Computed values

MoSe₂, isolated sheet by PBEsol => VBM depth below vacuum 5.34 eV
BiSbSeTe₂, isolated sheet by PBEsol+D3 (remark: doubtful) => VBM depth below vacuum 5.18 eV
SnSSe, sheet, two layers, turned 180°, Se over Se by revPBE+D3 (remark: doubtful) => VBM depth below vacuum 6.58 eV
PbSe, isolated sheet, two monolayers stacked with a 180° twist, lead above lead by HSE06@PBE (remark: doubtful) => VBM depth below vacuum 6.34 eV
InS, sheet, two layers, parallel, S over a hollow by HSE06 => VBM depth below vacuum 6.59 eV
SnS2, sheet, two layers, turned 180°, S over S by PBE+D3(BJ) => VBM depth below vacuum 6.74 eV
GaS, sheet, two layers, turned 180°, S over Ga by rev-vdW-DF2 => VBM depth below vacuum 6.15 eV
InSe, isolated sheet, two monolayers stacked with a 180° twist, selenium over hollow sites by PBEsol => VBM depth below vacuum 5.45 eV
PbI₂, isolated sheet by PBE+D3(BJ) => VBM depth below vacuum 6.31 eV
ordered InSe₀.₅S₀.₅, isolated sheet, untwisted bilayer, S facing a hollow of the other layer by PBE+D3(BJ) (remark: doubtful) => VBM depth below vacuum 5.68 eV
HfSe2, sheet, two layers, parallel, Se over Hf by PBE+D3(BJ) => VBM depth below vacuum 5.44 eV
ordered In₀.₅Ga₀.₅Se₀.₅Te₀.₅, isolated sheet, parallel-stacked bilayer, Se on top of Te by PBE+D3(BJ) (remark: doubtful) => VBM depth below vacuum 4.63 eV